Q: What does RPBE//rev-vdW-DF2 give for AlHCl$_{2}$* on Al-terminated D0₂₃ (tI16) ZrAl$_{3}$(110) (remark: the same calculation in rev-vdW-DF2 missed its lab check)?
A: The E$_{ad}$ (negative = bound) is -1.50 eV and the formation energy referenced to solid Al and gas-phase HCl and H$_{2}$ is -3.12 eV.

Q: What does r2SCAN+rVV10 give for a shorted capacitor of polar (Pca21) HfO2 (001) between Zr-ended ZrB2(0001) electrodes (8 cation planes thick, AlB2-type ZrB2 strained to fit the film, abrupt single-domain model, polarization counted from cubic fluorite) (remark: not checked against measurements)?
A: The out-of-plane zero-field polarization of the structure at the film center, relative to cubic fluorite is 50.1 μC/cm2, the displacement field D in the middle of the film is 48.5 μC/cm2, the out-of-plane strain at the film center relative to bulk with the same in-plane lattice parameters is 0.1 % and the mean out-of-plane polar cation–anion off-centring in the bulk material is 0.29 angstrom.

Q: What does PBEsol (partly with r2SCAN force constants) + T-matrix give for Sn on Zn's site in ZnTe [F-43m] (neutral, Sn relaxed off the site, like an interstitial beside a vacancy) (remark: not checked against measurements)?
A: The lowest resonant phonon-scattering frequency, sharp or broad, from the scattering phase shifts is 1.3 THz.

Task: estimate the HSE06-D3(BJ)//r2SCAN+rVV10 with a ωB97M-V cluster correction result for the etch step (*Si)SiF3 + *Ge-F → *Si-*Ge + SiF4(g), where the two that stay were already bonded before the step (SiF4 leaving, with a neighbour's F; once the site has reacted with 2 F2) on (100) surface of Si$_{0.5}$Ge$_{0.5}$ in the 2×1 reconstruction with one F at each end of every dimer (starting coordination of the Si site: 3 F at 1.56, 1.58, 1.60 Å + 1 Si at 2.33 Å, scissile bond 2.33 Å, A$_{cell}$ = 1.22 nm²) (remark: r2SCAN+rVV10 missed its lab check on barriers; one random arrangement of the alloy).
Answer: reaction barrier 0.92 eV

Q: What does TASK on r2SCAN geometries give for In-doped AlN (P63mc, 2.78% of Al sites substituted, 1.3×10²¹ cm⁻³) (without spin-orbit coupling, periodic arrangement of neutral dopant atoms, undoped bulk r2SCAN cell dimensions) (remark: not checked against measurements)?
A: The valence-band shift ΔE$_{v}$ relative to the undoped crystal, aligned at the host cores is 0.014 eV, the VBM spectral weight is 93 %, the In contribution to the valence band maximum is 2.0 %, the ΔE$_{CBM}$ (doped minus undoped, host cores aligned) is -0.325 eV, the CBM spectral weight is 87 % and the In character of the CBM is 13 %.

Task: estimate the DFT-HSE06 result for the Ca$_{\mathrm{Y}}$–N$_{\mathrm{O}}$ pair in cubic yttrium(III) oxide [Ia$\bar{3}$, No. 206] (charge +2, spin 1, on the Y site with 6 O at a mean 2.28 Å, about C1 symmetry, nucleus: Ca with 5 O at 2.22 to 2.39 Å and 1 N at 2.45 Å, part of the defect, 2.45 Å from the atom with the most spin) (remark: the isotropic part lacks core polarization).
Answer: smallest-magnitude principal value of the ⁴³Ca hyperfine tensor 0.51 MHz, ⁴³Ca hyperfine tensor eigenvalue of intermediate absolute value 2.75 MHz and ⁴³Ca principal hyperfine constant A$_{3}$ (largest in magnitude) 2.98 MHz

Task: estimate the rev-vdW-DF2 result for the reaction Ni(Me-amd)2* → Ni(Me-amd)* + Me-amd* on Al/Ni-terminated NiAl(110) precovered with 21.9 Ni per nm² (1.64 nm² cell, Me-amd: N,N'-dimethylacetamidinate) (remark: this method missed its lab check on clean surfaces' barriers; DFT didn't follow the whole path; it binds differently on the clean surface).
Answer: transition-state energy relative to that on the clean surface, both referenced to the gas phase -1.19 eV

Q: What does r2SCAN+rVV10 give for the reaction AlMe2(OiPr) → AlMe(OiPr)* + Me* (dissociative adsorption) on clean molybdenum (110) surface (1.12 nm² surface cell) (remark: this method missed its lab check on barriers; a higher saddle may lie on the way; the saddle covers only a later part of the step; the saddle covers only part of the step)?
A: The reverse reaction barrier is 0.31 eV.

Task: estimate the DFT (LDA) result for wurtzite-structure AlN containing 4.17 at.% beryllium and 4.17 at.% titanium relative to total cations (stress-free, one Al$_{44}$Be$_{2}$Ti$_{2}$N$_{48}$ SQS, homogeneous ferroelectric reversal along the path through the layered-hexagonal nonpolar reference) (remark: not checked against measurements).
Answer: ferroelectric switching barrier 161.7 meV per formula unit, energy of the switched state relative to the initial state, with the dopant sites unchanged -0.3 meV per formula unit and ferroelectric polarization P$_{s}$ along c, half of the total reversal 2P_s 135.1 μC/cm2

Task: estimate the HSE06 on r2SCAN geometries result for an In atom (bonded to 5 O; 2.90 Å from the defect) at interstitial H (charge -1; as a hydroxyl; nearest metals Zn at 2.5 Å, In at 2.6 Å, In at 2.9 Å, In at 2.9 Å and In at 3.0 Å) in indium zinc oxide (amorphous, 5 In per 1 Zn) (remark: such values missed their lab check, which had only other elements; a learned potential made the glass; it may ionize in a larger cell; metals trap two of the electrons, and in HSE06 such forms are almost never as stable as charge +1).
Answer: QCC C_Q for In-115 134 MHz

Task: estimate the LAK on r2SCAN geometries result for non-crystalline In–Ga–Zn oxide with [In]:[Ga]:[Zn] = 2:3:1 (pristine structure) (remark: such values missed their lab check; a learned potential made the glass).
Answer: maximum mean magnitude of the ⁶⁷Zn nuclear quadrupole coupling constant C_Q over 8 quenched samples 23.7 MHz, 1σ configurational spread of the mean ⁶⁷Zn quadrupole coupling magnitude C_Q among 8 quenched configurations 1.2 MHz, average magnitude of the ⁷¹Ga quadrupole coupling constant C_Q, mean of 8 quenched samples 16.0 MHz, gallium-71 mean absolute C_Q (min of 8 quenched samples) 13.6 MHz, gallium-71 mean absolute C_Q (max of 8 quenched samples) 17.8 MHz and 1σ dispersion of the mean absolute C_Q(⁷¹Ga) over 8 quenched samples 1.4 MHz

Task: estimate the DFT-r2SCAN result for an O atom (neighbours Ga at 1.85 Å (which has 5 O), In at 2.19 Å (3 O), In at 2.27 Å (5 O), In at 2.33 Å (6 O); 2.75 Å from the defect) at an O vacancy holding one H (charge +1; as H on metal; the missing O was bonded to 3 In and 1 Ga; nearest metals In at 2.5 Å, In at 2.5 Å, In at 2.7 Å, Ga at 2.7 Å and In at 3.0 Å) in amorphous In-Ga oxide (In:Ga = 1:1) (remark: not checked against measurements; a learned potential made the glass; includes a lasting rearrangement of the glass; without the cell's charged background, about 0.2 eV higher per unit of positive charge; with the core hole its sign may differ).
Answer: initial-state oxygen 1s core-electron binding energy minus its mean value in the film without defects 0.46 eV and change in the atom's initial-state O 1s binding energy on introducing the defect 0.79 eV